{"formula": "monoclinic Pb4Sn2S2TeSe3", "sg": "Cm", "xc": "SevenNet-l3i5 (machine-learned potential)", "ΔE_mix vs. P3m1 Pb2SnSTe2 and P3m1 Pb2SnSSe2 [meV atom⁻¹]": 4.406}
{"formula": "monoclinic Pb2SnSTeSe", "sg": "Cm", "xc": "PBEsol", "ΔE_mix vs. P3m1 Pb2SnSTe2 and P3m1 Pb2SnSSe2 [meV atom⁻¹]": 13.29}